DFT results

- 3C-silicon carbide, silver atom occupying a silicon lattice site, 3C polytype, charge 0, spin 3/2, about Td symmetry, nucleus: Si with 4 C at 1.89 Å, 5.34 Å from the atom with the most spin, mean of 12 alike: PBEsol on HSE06 geometries (remark: the isotropic part lacks core polarization) ²⁹Si isotropic hf coupling (Axx + Ayy + Azz)/3 0.44 MHz, ²⁹Si anisotropic hyperfine parameter b (with A∥ = a + 2b) -0.04 MHz